At the r2SCAN+rVV10//rev-vdW-DF2 level, the I adatom on C-precovered, Al-terminated Al3Ti(110) (10.7 C/nm²) (periodic surface cell of 1.4 square nanometres) (remark: the same calculation in rev-vdW-DF2 missed its lab check on clean surfaces; the surface itself rearranges; the layer rearranges into a lower form than its reference; the layer has a lower arrangement that the search missed; may include a further rebuilding of the surface) shows an adsorption energy (negative if bound) of -3.88 eV.